Simulation summary

* cubic Cu4AuSb (F-43m): DFT-PBEsol (remark: without LO-TO splitting) top optical phonon 311 cm⁻¹
* trigonal Fe2SrSb2 (P-3m1), using the SrMn2Sb2 cell parameters: DFT-PBEsol mean distance to the nearest neighbour 2.662 Å, mean distance from the Fe site to its 7 nearest neighbours 2.730 Å
* tetragonal CuPtHfSi2 (I-4m2): rev-vdW-DF2 (remark: without LO-TO splitting) top optical phonon 550 cm⁻¹
* hexagonal AlHfZr6 (P-6m2): rev-vdW-DF2 volume 21.8 Å³ per atom